1. (10-14) Sc$_2$MgO surface (No. 166): DFT-PBEsol surface energy 1.08 J/m²
2. Ca3Bi2O (Cmcm): DFT-r2SCAN density 5.73 g/cm³, energy above competing phases 33 meV/atom, cohesive energy 3.95 eV/atom, states at Fermi level 0.13 per eV per atom